With v2-sregTM, we obtain for the (101) surface of AlAg2 in P4/nmm, tetragonal (11.1 Å thick) a work function Φ of 4.3 eV.
Calculations on the (100) surface of CaFeNiAs2 in I-4m2 (6.0 Å film) with HSE (remark: not the ground state; doubtful) yield a work function Φ of 3.9 eV.
Calculations on Au substituting for Nb in D022 NbAl3 in I4/mmm (1 in 9) with GGA-PBEsol yield a ΔE_sub of 2.0 eV.
Calculations on Te_Sn in gray tin (Sn) (1 out of 32) with r²SCAN yield a ΔE_sub of 1.0 eV.
Calculations on the (100) surface of SnPd4 in Fdd2, orthorhombic (9.6 Å thick) with HISS (remark: doubtful: the cells may differ in a second way, such as a distortion that only some of them made, so their differences needn't come from the stated change) yield a work function Φ of 4.9 eV.
Calculations on AlAgSiTe2Se2 in C2, monoclinic with r²SCAN (remark: doubtful) yield an electron effective mass of 0.31 mₑ.
With optPBE-vdW, we obtain for Cd5HgS3Te3 in Cm (remark: doubtful: the gap is so narrow that the bands may be inverted) a hole eff. mass (directional harmonic avg.) of 0.115 mₑ.
With r2SCAN+SOC, we obtain for Na_Ta in A15 SnTa3 (1 out of 24) (remark: doubtful: it includes the strain energy of another functional's geometry) a ΔE_sub of 2.3 eV.
Calculations on neutral Vac_Pd (site 3 of 4) in BiPd9Hf2 in P4/mmm, tetragonal (24 atoms per supercell) with r2SCAN+SOC yield a near-Fermi-level density of states (DOS, window half-width ≈ 0.4 eV) of 0.325 states/eV per atom.
Calculations on Cd substituting for Al (next to 2 As and 2 Sb) in GaAl3As3Sb in Amm2 (1 in 12) with r2SCAN+SOC (remark: doubtful) yield a ΔE_sub of 1.2 eV.
Calculations on a free-standing 2D crystal of CaS2O6 in R3, rhombohedral (2 monolayers) with HSE06+D3 yield a cleavage energy of 0.1 J/m2.
Calculations on Ta substituting for Ti in a sheet of TiPtSe4 (1 in 6) with vdW-DF3-opt1 yield a work function Φ of 4.9 eV.
Calculations on Ga5TiIn3Sb9 in Cc, monoclinic (two solute atoms far from each other) with optPBE-vdW (remark: doubtful: it includes the strain energy of another functional's geometry) yield a pair interaction energy (negative = attractive) of 0.061 eV.
Calculations on Al_Cd in CdMgI4 in R-3m, rhombohedral (1 out of 4) with N12 (remark: doubtful: the moment doesn't fit the electron count, so bands are partly filled on this k-mesh) yield a total spin magnetic moment of the cell of 0.556 μB and a highest spin magnetic moment among all atomic sites of 0.114 μB.
With r²SCAN, we obtain for KFr2Cl3 in P-3m1, trigonal an electron effective mass of 0.43 mₑ.
With GGA-PBEsol, we obtain for the (010) surface of AlAu2 in Cmc2_1, orthorhombic (13.3 Å thick) a surface energy of 1.3 J/m2.
Calculations on the (110) surface of NiPdCo3Fe5 in P4mm, tetragonal (5.7 Å thick) with HSE yield a net magnetic moment μ of 2.2 μB per atom.
Calculations on Ta2Zr4Si3C2 in C2, monoclinic with DFT-LDA yield a near-Fermi-level density of states (DOS, window half-width ≈ 0.4 eV) of 0.425 states/eV per atom.
Calculations on a sheet of MgMoF6 in C2/m (2 layers) with r2SCAN+D3(BJ) yield an ionization potential of 6.6 eV.
Calculations on SnAg2Y2 in P4/mbm, tetragonal with r²SCAN yield a lattice parameter a of 7.796 Å, a unit-cell edge length c of 3.904 Å, a density of 7.170 g/cc, an average nearest-neighbor distance ⟨d_NN⟩ of 2.911 Å and a minimum nearest-neighbour distance of 2.773 Å.
With r²SCAN, we obtain for AlAg4Ti in Cmmm, orthorhombic a density of 8.482 g/cc, an average nearest-neighbor distance ⟨d_NN⟩ of 2.768 Å, a lattice parameter a of 4.699 Å, a lattice parameter b of 8.986 Å, a unit-cell edge length c of 4.695 Å and an average distance between Ag and its 14 nearest neighbours of 2.971 Å.
Calculations on the (110) surface of FeCoSb4 in P2/m (8.4 Å film) with HSE (remark: doubtful: it includes the strain energy of another functional's geometry) yield a surface energy of 0.6 J/m2.
With r²SCAN, we obtain for the (10-10) surface of CoRhLa6 in R-3, rhombohedral (9.7 Å thick) an average nearest-neighbor distance ⟨d_NN⟩ of 2.665 Å, a film thickness t from the outermost nuclear positions of 7.729 Å and a minimum nearest-neighbour distance of 2.331 Å.
With HSE, we obtain for neutral Vac_S (site 2 of 3) in a sheet of Sb2S3 (30 atoms per supercell) (remark: doubtful) an EA of 3.7 eV.